First-principles data

At the DFT-HSE06 level, the As-Mg pair (As(Si)–Mg(Si)) in quartz (O2Si) (space group P3_221) (remark: the host may rearrange around As_Si–Mg_Si(+2)) shows a spin magnetic moment in the +2 charge state of 1 μB.
At the DFT-HSE06 level, the P-C pair (P(C)–C(i)) in diamond (C) (remark: P_C–C_i(+1) is lower with its parts further apart; another spin is within 0.1 eV) shows a spin magnetic moment in the +1 charge state of 0 μB.
At the DFT-HSE06 level, the Be-vacancy pair (Be(Al)–V(Al)) in w-AlN (remark: Be_Al–v_Al(+2) can rearrange into a lower defect; the host may rearrange around Be_Al–v_Al(+2); Be_Al–v_Al can rearrange into a lower defect) shows a spin magnetic moment in the +2 charge state of 2 μB.
According to DFT-HSE06, the Mg-vacancy pair (Mg(B)–V(B)) in h-BN (remark: Mg_B–v_B(-3) may not be converged; Mg_B–v_B can rearrange into a lower defect) has a spin magnetic moment in the -3 charge state of 1 μB.
At the DFT-HSE06 level, the Sc-Ti pair (Sc(Hf)–Ti(Hf)) in polar orthorhombic HfO2 (space group Pca2_1) (remark: some electrons of Sc_Hf–Ti_Hf(-6) may be the host's own; Sc_Hf–Ti_Hf(-6) may not be converged) shows a spin magnetic moment in the -6 charge state of 1 μB.
At the DFT-HSE06 level, the vacancy-H pair (V(Ga)–H(i)) in GaInO4Zn (space group P2/m) (alloy with ordered site occupancy) (remark: the host may rearrange around v_Ga–H_i(+1)) shows a spin magnetic moment in the +1 charge state of 1 μB.
According to DFT-HSE06, F on O's site next to a vacancy of Ge in α-quartz GeO2 (space group P3121) (remark: F_O–v_Ge(-3) may not be converged; F_O–v_Ge can rearrange into a lower defect) has a spin magnetic moment in the -3 charge state of 0 μB.
At the DFT-HSE06 level, the Ga-Sc pair (Ga(Hf)–Sc(Hf)) in HfO4Zr (space group Pc) (alloy with ordered site occupancy) shows a spin magnetic moment in the -2 charge state of 0 μB.
According to DFT-HSE06, C on P's site next to Cd on In's site in zinc-blende InP (space group F-43m) (remark: C_P–Cd_In(+2) can rearrange into a lower defect; the host may rearrange around C_P–Cd_In(+2); C_P–Cd_In can rearrange into a lower defect) has a spin magnetic moment in the +2 charge state of 0 μB.
According to DFT-HSE06, F on O's site next to a vacancy of Al in rhombohedral LaAlO3 (space group R-3c) has a spin magnetic moment in the -2 charge state of 0 μB.
According to DFT-HSE06, the Au-P pair (Au(Si)–P(Si)) in diamond cubic Si (remark: another spin is within 0.1 eV) has a spin magnetic moment in the 0 charge state of 2 μB.
At the DFT-HSE06 level, the Ca-Ga pair (Ca(Al)–Ga(Al)) in sapphire (Al2O3) (remark: some electrons of Ca_Al–Ga_Al(-3) may be the host's own) shows a spin magnetic moment in the -3 charge state of 0 μB.
At the DFT-HSE06 level, a Sc vacancy in cubic O3Sc2 (space group Ia-3) (remark: the host may rearrange around v_Sc(+1); another spin is within 0.1 eV) shows a spin magnetic moment in the +1 charge state of 0 μB.
According to DFT-HSE06, a vacancy of O next to a vacancy of Si in ZrSiO4 (space group I41/amd) (remark: v_O–v_Si can rearrange into a lower defect) has a spin magnetic moment in the -2 charge state of 0 μB and a spin magnetic moment in the -3 charge state of 1 μB.
At the DFT-HSE06 level, the F-Y pair (F(O)–Y(La)) in hexagonal La2O3 (space group P-3m1) shows a spin magnetic moment in the +1 charge state of 0 μB and a spin magnetic moment in the -1 charge state of 0 μB.
According to DFT-HSE06, a silicon divacancy (V(Si)–V(Si)) in 4H-CSi (remark: v_Si–v_Si(-3) can rearrange into a lower defect; the host may rearrange around v_Si–v_Si(-3); another spin is within 0.1 eV) has a spin magnetic moment in the -3 charge state of 5 μB.
At the DFT-HSE06 level, La on Zr's site next to N on O's site in monoclinic ZrO2 (space group P21/c) (remark: the host may rearrange around La_Zr–N_O(+4)) shows a spin magnetic moment in the +4 charge state of 0 μB.
According to DFT-HSE06, the Mg-H pair (Mg(Ti)–H(i)) in rutile O2Ti (space group P4_2/mnm) (remark: sensitive to the host's soft mode; the host may rearrange around Mg_Ti–H_i(+1)) has a spin magnetic moment in the +1 charge state of 0 μB.
At the DFT-HSE06 level, the O-O pair (O(N)–O(N)) in sinoite (N2OSi2) (remark: the host may rearrange around O_N–O_N(0)) shows a spin magnetic moment in the 0 charge state of 0 μB.
According to DFT-HSE06, the C-Mo pair (C(S)–Mo(W)) in tungstenite (S2W) (space group P6_3/mmc) has a spin magnetic moment in the 0 charge state of 0 μB, a spin magnetic moment in the -1 charge state of 1 μB and a spin magnetic moment in the -2 charge state of 0 μB.
At the DFT-HSE06 level, the Ti-Zn pair (Ti(In)–Zn(In)) in bixbyite In2O3 (space group Ia-3) shows a spin magnetic moment in the +1 charge state of 1 μB and a spin magnetic moment in the 0 charge state of 0 μB.
According to DFT-HSE06, a beryllium divacancy (V(Be)–V(Be)) in wurtzite BeO (remark: v_Be–v_Be(-3) may not be converged; v_Be–v_Be can rearrange into a lower defect) has a spin magnetic moment in the -3 charge state of 1 μB.
According to DFT-HSE06, Si on Sb's site next to Si on Sb's site in zinc-blende GaSb (space group F-43m) has a spin magnetic moment in the -2 charge state of 0 μB.
At the DFT-HSE06 level, the Mg-P pair (Mg(Si)–P(Si)) in β-N4Si3 (space group P6_3/m) shows a spin magnetic moment in the +1 charge state of 2 μB, a spin magnetic moment in the 0 charge state of 1 μB, a spin magnetic moment in the -1 charge state of 0 μB and a spin magnetic moment in the -3 charge state of 0 μB.